Formula  Space group  Method  Result
MoCsF4  No. 71  r2SCAN meta-GGA  density 4.52 g/cm³; cohesive energy 4.46 eV/atom
NbRhCa2O6  No. 14  r2SCAN meta-GGA  density 5.24 g/cm³; energy above competing phases 31 meV/atom; cohesive energy 5.96 eV/atom
Al6Pt5Y3  No. 71  r2SCAN meta-GGA  density 9.04 g/cm³; energy above competing phases 106 meV/atom; cohesive energy 5.53 eV/atom; states at Fermi level 0.40 per eV per atom
Sr3OsO6  P21/c  r2SCAN meta-GGA  density 6.22 g/cm³; cohesive energy 5.49 eV/atom